Simulation summary

## MgPt5 (Cmmm, orthorhombic)
r2SCAN results
lightness (L*): 87
CIELAB red-green coordinate a*: 0.00
colour coordinate b*: 3
chroma C*: 3

## Ba2LuUO6 (Fm-3m)
r²SCAN+U shifted to the HSE06 gap results
photon energy at which the direct absorption coefficient reaches 10 μm⁻¹: 5.56 eV
α_dir(589 nm): 0.00 per μm
theoretical maximum power conversion efficiency of a 0.5 μm thick solar cell from direct absorption: 0.0 %

## NiRhZn3 (Cmcm, orthorhombic)
r2SCAN results
Ni 3d orbital occupancy per atom: 9.1
normalized first moment of the occupied Ni 3d projected density of states about E_F: -1.67 eV
Rh 4d orbital occupancy per atom: 8.8
normalized first moment of the occupied Rh 4d projected density of states about E_F: -2.57 eV
Zn 3d orbital occupancy per atom: 10
normalized first moment of the occupied Zn 3d projected density of states about E_F: -7.50 eV

## Sr2AcRuO6 (P2_1/c, monoclinic)
r2SCAN results
E above hull: 57 meV/atom
atomization energy per atom: 5.63 eV per atom
calculated density: 6.56 g/cm3
E_form (SOC): -2.583 eV per atom

## C14H8Br2O2 (P2_12_12, orthorhombic)
HSE06 results
theoretical smallest valence-to-conduction band separation at the same k-point: 3.52 eV
bandgap calculated with spin–orbit coupling (SOC): 3.52 eV

## Tl2CoCl2F2 (C2/m)
HSE06 results
theoretical smallest valence-to-conduction band separation at the same k-point: 4.36 eV
bandgap calculated with spin–orbit coupling (SOC): 4.19 eV

## MnCr2Te6 (C2/m, monoclinic)
r²SCAN+rVV10 results
mean Mn Bader volume: 12.2 Å^3
mean Cr Bader volume: 11.9 Å^3
mean Te Bader volume: 33.3 Å^3

## Au2InSn2 (P21/m)
r2SCAN results
⟨q_Bader⟩(Au): -0.87 e
⟨q_Bader⟩(In): 0.71 e
⟨q_Bader⟩(Sn): 0.51 e

## La8InGa2 (Immm)
r2SCAN results
heat of formation: -0.34 eV per atom

## LaNb2Ir2 (I4/mmm, tetragonal)
r2SCAN results
N(E_F): 0.60 per eV per atom

## Nb2Mn3Pt4 (C2/m)
r2SCAN results
Nb 4d orbital occupancy per atom: 4.3
normalized first moment of the occupied Nb 4d projected density of states about E_F: -2.83 eV
Mn 3d orbital occupancy per atom: 5.6
normalized first moment of the occupied Mn 3d projected density of states about E_F: -2.89 eV
Pt 5d orbital occupancy per atom: 8.9
normalized first moment of the occupied Pt 5d projected density of states about E_F: -3.99 eV

## Co3NiAl4 (P4/mmm, tetragonal)
r2SCAN results
resistivity–mean free path product along the worst axis: 17.4 ×10⁻¹⁶ Ω m²

## Ac2InSbO7 (Imma, orthorhombic)
r2SCAN results
E above hull: 0.0 meV/atom
atomization energy per atom: 5.58 eV per atom
calculated density: 8.08 g/cm3
E_form (SOC): -2.679 eV per atom

## BaCr2Nb2O11 (C2, monoclinic)
r²SCAN+U results
mean Ba Bader volume: 24.4 Å^3
mean Cr Bader volume: 7.8 Å^3
mean Nb Bader volume: 9.2 Å^3
mean O Bader volume: 16.5 Å^3

## Ti3Pd4Sn (Pmma, orthorhombic)
r2SCAN results
Fermi-level density of states g(E_F) in the presence of SOC: 0.82 per eV per atom

## MnPd2Cu2Au (Pmc2_1, orthorhombic)
r2SCAN results
Pd–Cu nearest-neighbor distance: 2.53 Å
Cu–Au nearest-neighbor distance: 2.68 Å
Mn–Pd nearest-neighbor distance: 2.70 Å